Within r²SCAN, tetragonal Sr2Pd3ZnSb4 (P-4m2, No. 115) is found to have an interband part of Im ε(ω) at a photon energy of 3 eV of 11 and an interband part of Im ε(ω) at a photon energy of 5 eV of 8.3.
monoclinic Hf2CuGa2 (C2/m, No. 12) was studied in r²SCAN, where its interband part of Im ε(ω) at a photon energy of 0.5 eV equals 39, its interband part of Im ε(ω) at a photon energy of 0.75 eV equals 42, its interband part of Im ε(ω) at a photon energy of 1 eV equals 39, its interband part of Im ε(ω) at a photon energy of 1.25 eV equals 30, its interband part of Im ε(ω) at a photon energy of 1.5 eV equals 23 and its interband part of Im ε(ω) at a photon energy of 2 eV equals 15.
tetragonal BaSr2Sc2O6 (I4/mmm, No. 139) was studied in r²SCAN, where its band-gap shift per unit pressure equals 10.2 meV/GPa, its calculated hydrostatic deformation potential of the gap (dE_g/dlnV) equals -1.11 eV, its calculated direct-gap volume deformation potential aV equals -1.11 eV and its inverse volume compressibility equals 108 GPa.
LuPdIn (P-62m) was studied in r²SCAN, where its elastic constant C11 equals 154 GPa, its elastic constant C12 equals 78.8 GPa, its elastic constant C13 equals 86.7 GPa, its elastic constant C33 equals 112 GPa and its elastic constant C44 equals 48.3 GPa.
Within r2SCAN+rVV10, monoclinic COSCl2 (P2_1/c, No. 14) is found to have a minimum carbon–oxygen bond distance d_min of 1.18 Å, a minimum carbon–sulfur bond distance d_min of 1.74 Å, a minimum carbon–chlorine bond distance d_min of 1.79 Å and a minimum sulfur–chlorine bond distance d_min of 2.01 Å.
Within r²SCAN, Mn2TiGe (Fm-3m) is found to have a plasma frequency of 4.18 eV, a root-mean-square Fermi velocity of 4.03 ×10⁵ m/s, a ρλ of 12.3 ×10⁻¹⁶ Ω m² and a degree of transport spin polarisation of 35 %.
monoclinic CaCo2Si4O12 (C2, No. 5) was studied in r2SCAN+U, where its electron DOS effective mass equals 6.2 m₀, its Nc at 300 K equals 3.9e+20 cm⁻³, its CB1–CB2 separation within the CBM spin channel equals 0.18 eV, its ΔE from CBM to opposite-spin CBM equals 0.38 eV, its hole effective mass mp* equals 2.9 m₀ and its effective hole mass for density of states calculations equals 3.3 m₀.
Within r²SCAN, monoclinic Th6C3N2H (C2/m, No. 12) is found to have a DOS at the Fermi level of 0.42 per eV per atom.
Within r²SCAN, Ga12Al6Ge (R-3) is found to have a number of 4s electrons per gallium atom in filled states of 1.1, an occupied Ga 4s band center relative to the Fermi level of -5.89 eV, a number of 4p electrons per gallium atom in filled states of 1.9, an occupied Ga 4p band center relative to the Fermi level of -4.03 eV, a number of 3p electrons per aluminum atom in filled states of 1.9 and an occupied Al 3p band center relative to the Fermi level of -4.37 eV.
monoclinic Sc3Rh7P4 (C2/m, No. 12) was studied in r²SCAN, where its shear modulus μ equals 82.9 GPa, its Young's modulus E equals 218 GPa, its Poisson's coefficient ν equals 0.31, its density equals 7.93 g/cc, its inverse volume compressibility equals 194 GPa and its elastic anisotropy index Aᵁ equals 0.17.
orthorhombic gallium ferrite (Pna2_1, No. 33) was studied in r2SCAN+U, where its hole effective mass along [001] equals 3.6 m₀, its hole effective mass along the b axis equals 5.1 m₀ and its effective mass of holes in the a direction equals 6.9 m₀.
trigonal SrPaNbO6 (P-31c, No. 163) was studied in r²SCAN, where its average Sr Bader charge equals 1.70 e, its average Pa Bader charge equals 2.94 e, its average Nb Bader charge equals 2.84 e and its average O Bader charge equals -1.25 e.
Within r2SCAN+rVV10 shifted to the HSE06 gap, triclinic C20H34N2NiO10 (P-1, No. 2) is found to have a refractive index in the long-wavelength limit of 1.65, an electronic dielectric constant of 2.74, a n(589 nm) of 1.68, a long-wavelength Δn of 0.139, an optical birefringence at 589 nm of 0.155 and an Abbe value of 43.
Within r²SCAN, tetragonal YMnAl5 (P4/mmm, No. 123) (remark: metallic, and in good metals electrons carry most of the heat) is found to have a ratio of bulk modulus to shear modulus of 1.25, a longitudinal sound velocity of 6.74 km s⁻¹, a shear sound velocity of 4.19 km s⁻¹, an average elastic wave velocity vm of 4.62 km s⁻¹, a Debye temperature θD of 523 K and a κph,min of 1.2 W m⁻¹ K⁻¹.
Ba3Fe2NbO9 (P-3m1) was studied in r2SCAN+U (remark: metallic, and in good metals electrons carry most of the heat), where its ratio of bulk modulus to shear modulus equals 1.87, its longitudinal sound velocity equals 6.49 km s⁻¹, its shear sound velocity equals 3.62 km s⁻¹, its average elastic wave velocity vm equals 4.03 km s⁻¹, its Debye temperature θD equals 510 K and its κph,min equals 1.4 W m⁻¹ K⁻¹.
trigonal RbCaScBr6 (P-31c, No. 163) was studied in r2SCAN+rVV10, where its principal EFG component Vzz at the Rb site equals -0.90 ×10²¹ V/m², its EFG asymmetry parameter η at the Rb site equals 0.00, its magnitude of e²qQ/h at the Rb site equals 2.92 MHz, its highest nuclear quadrupole resonance frequency of rubidium equals 1.46 MHz, its principal EFG component Vzz at the Ca site equals 0.44 ×10²¹ V/m² and its EFG asymmetry parameter η at the Ca site equals 0.00.
Within r²SCAN, Cs2LiPO4 (Cmc21) is found to have an average electron effective mass of 0.45 m₀.
Within r²SCAN, orthorhombic BaPtInSn2 (Imm2, No. 44) is found to have a ⟨V_Bader⟩(Ba) of 27.4 Å3, a ⟨V_Bader⟩(Pt) of 28.5 Å3, a ⟨V_Bader⟩(In) of 23.9 Å3 and a ⟨V_Bader⟩(Sn) of 27.9 Å3.
SrPd4SbP2 (P4/mmm) was studied in r²SCAN, where its principal EFG component Vzz at the Sr site equals -2.13 ×10²¹ V/m², its EFG asymmetry parameter η at the Sr site equals 0.00, its magnitude of e²qQ/h at the Sr site equals 15.7 MHz, its highest nuclear quadrupole resonance frequency of strontium equals 2.61 MHz, its principal EFG component Vzz at the Sb site equals 6.89 ×10²¹ V/m² and its EFG asymmetry parameter η at the Sb site equals 0.00.
hexagonal CrMnP (P-62m, No. 189) was studied in r²SCAN, where its net magnetic moment μ equals 0.48 μB per atom.
Nb3Ru4Al (P4/mmm) was studied in r²SCAN, where its μ0M equals 0.064 T and its spin polarization at the Fermi level equals -5 %.
Within r²SCAN, tetragonal Ca2ScPt7Ge3 (I-4m2, No. 119) is found to have an interband part of Im ε(ω) at a photon energy of 3 eV of 13 and an interband part of Im ε(ω) at a photon energy of 5 eV of 7.5.
Within r²SCAN, orthorhombic ZrTiMo (Imma, No. 74) is found to have a worst-axis ρ0λ of 15.8 ×10⁻¹⁶ Ω m².
Within HSE, orthorhombic Mg2CuAu5 (Pbam, No. 55) is found to have a calculated energy band gap of 0.00 eV.
tetragonal Hf2TiAgN (P4/mmm, No. 123) was studied in r²SCAN, where its plasma frequency equals 3.19 eV, its root-mean-square Fermi velocity equals 4.11 ×10⁵ m/s, its ρλ equals 21.4 ×10⁻¹⁶ Ω m², its ħω_p,min equals 2.75 eV, its ωp,max equals 3.39 eV and its resistivity scaling figure of merit ρλ for the best axis equals 19.7 ×10⁻¹⁶ Ω m².
Within r²SCAN, Pt9Ag3B5 (P-62m) is found to have a formation energy of -0.15 eV per atom.
Within r²SCAN, tetragonal CaIrSi3 (I4mm, No. 107) is found to have a number of 5d electrons per iridium atom in filled states of 8.2, an occupied Ir 5d band center relative to the Fermi level of -3.62 eV, a number of 3p electrons per silicon atom in filled states of 2.9 and an occupied Si 3p band center relative to the Fermi level of -3.95 eV.
cubic In4SnS4 (Pa-3, No. 205) was studied in r2SCAN+rVV10 shifted to the HSE06 gap, where its refractive index in the long-wavelength limit equals 2.74, its electronic dielectric constant equals 7.52, its n(589 nm) equals 3.11, its direct absorption onset at α = 1 μm⁻¹ equals 2.21 eV, its calculated excess of the optical onset over the energy gap equals 0.02 eV and its direct absorption onset at α = 10 μm⁻¹ equals 2.96 eV.
Within r²SCAN, Y2RuPd (P4/mmm) is found to have a volume-normalized absorption cross section of a small nanosphere in water (400–700 nm) of 21 μm²/μm³ and a volume-normalized absorption cross section of a small nanosphere in water (700–1350 nm) of 5.4 μm²/μm³.
Within r2SCAN+U+rVV10, NH4CoPO4·H2O (Pmn21) is found to have an effective mass of holes in the a direction of 1.4 m₀ and a hole effective mass along [001] of 3.8 m₀.
Within r²SCAN, orthorhombic La3Rh3Zn (Cmcm, No. 63) is found to have a 5d-projected local density of states at the Fermi level per eV per lanthanum atom of 0.75, a 4f-projected local density of states at the Fermi level per eV per lanthanum atom of 0.057, a 4d-projected local density of states at the Fermi level per eV per rhodium atom of 0.34 and a 3d-projected local density of states at the Fermi level per eV per zinc atom of 0.013.
V2RuGa (Immm) was studied in r²SCAN, where its interband part of Im ε(ω) at a photon energy of 3 eV equals 22 and its interband part of Im ε(ω) at a photon energy of 5 eV equals 11.